Li2Ag2TiS4 (space group I-42m) / r2SCAN / volume: 21.1 Å³/atom
RuCoLa6Ca2 (space group Fm-3m, No. 225) / r2SCAN / volume: 35.3 Å³/atom
Sc3MnZn2 (space group P4/mmm) / r2SCAN / volume: 18.8 Å³/atom
Ga3MnLa (space group I-4m2, No. 119) / r2SCAN / volume: 20.0 Å³/atom